* Ga8S3Se5 (space group P3m1, #156), under biaxial strain of -1.5% in the (0001) plane: DFT (LDA) calculated smallest valence-to-conduction band gap at the same k-point 1.038 eV